Computed values

compound; space group; system; theory; remark; result; experiment
Al2 In1 N3; Immm; -; DFT (PBE); -; atomic volume 10.1 Å3/atom; -
YSc6InN8; C2/m; -; DFT (PBEsol); -; harmonic average of the effective mass of holes over crystal directions 0.370 m_e; -
Mg2PdAl; F-43m; on the lattice of Li2PdAl; revPBE; -; calculated bandgap 0.00 eV; -
Ca1 Cu4 Lu2 Zr1; R-3m; uniaxial strain ε = +1.5% along [0001]; MACE-MPA-0 (machine-learned potential); -; atomic volume 19.9 Å3/atom; -
2H-tungsten diselenide; -; biaxially strained by -3.6% in the (0001) plane, cell otherwise fixed; PBE0@PBE; -; calculated bandgap 1.91 eV; unstrained WSe2 (2H, P63/mmc): band gap = 1.2 eV (bulk, indirect)
indium monotelluride; -; freestanding sheet; DFT (PBE); without LO-TO splitting; ω_max(Γ) 194 cm⁻¹; -
Ag3 Nb1 Se4; P-43m; -; DFT (PBE); -; "crystal density 4.976 g/cm3; average nearest-neighbour interatomic distance 2.548 Å; lattice parameter along the a axis 6.252 Å; mean distance between the silver site and the 4 closest atoms 2.643 Å"; -
CsMnCl3; R-3m; -1.5% uniaxial strain along [1-100]; DFT (PBEsol); not the ground state; net spin moment 1.00 Bohr magnetons per atom; -
Sb1 Sc5 Se2 Te7; P3m1; -; rVV10; -; atomic volume 29.7 Å3/atom; -
lead selenide; -; freestanding sheet, uniaxial strain εyy = +0.5%, y in-plane and ⊥ shortest lattice vector; DFT (PBEsol); doubtful; harmonic average of the effective mass of holes over crystal directions 0.116 m_e; -
Cd1 S2 Se1 Zn2; I-4m2; uniaxial strain ε = +2% along [100]; DFT (PBEsol); doubtful; "mean electronic dielectric constant ε∞ 6.707; orientationally averaged refractive index in the long-wavelength limit 2.590"; -
Ba1 Hf1 O6 Sn1 Sr1; Pmmm; -; r²SCAN+SOC; -; electron effective mass m* 0.37 m_e; -
Hf3 N5 Nb2; R-3m; uniaxial strain ε = +0.5% along [1-100]; DFT (PBEsol); -; "DOS within ~0.2 eV of EF 0.350 states/eV per atom; strain energy per atom 0.326 meV per atom; uniaxial stress (tension positive) 1.777 GPa"; -
PbGeF2I2; R-3m; -; DFT-LDA; doubtful: it includes the strain energy of another functional's geometry; E_f -1.33 eV/atom; -
α-quartz silica; -; -; DFT (PBE); doubtful; harmonic average of the effective mass of holes over crystal directions 3.663 m_e; -
InGaO3; Cm; -; HSEsol; -; calculated bandgap 2.51 eV; InGaO3 (β-Ga2O3 type, C2/m): band gap = 3.3 eV (approximate)